Simulation summary

crystal & system & theory & remark & Si 2p3/2 XPS peak position on a binding-energy scale zeroed at the adsorbate-free surface's vacuum level and calibrated with one measured line [eV] & Si 2p3/2 core-level shift with respect to the substrate line [eV] \\
\hline
α-cristobalite SiO2(101) slab with single (Q3) silanols at a coverage of 4.9 nm⁻² & Si atom (in C3H9OSi; bonded to O and 2 C, and to O of the surface) of the adsorbed product of the step O-SiMe3* + H2O2 → O-SiMe2(OMe)* + H2O (earlier: SiMe3(NMe2) binds at O-H and loses NMe2 as HNMe2), areal coverage of 0.61 per square nanometer & HSE06 ΔSCF on r²SCAN+rVV10 geometries & its lab check passed, but had no case like this; the product may have lower forms & 107.37 & -1.32 \\
Si(100)-(2×1), with one H on each dimer atom & surface Si atom (bonded to H and 2 Si, and to Cl of the adsorbate; level with the adsorbate-free surface's top heavy atom) beside reacted GeCl4 (split into Cl3Ge (on Si) and Cl (on Si)), coverage 0.85 per nm² & PBEsol ΔSCF on r²SCAN+rVV10 geometries & its lab check passed, but had no case like this; other products may be lower & 104.98 & 0.99 \\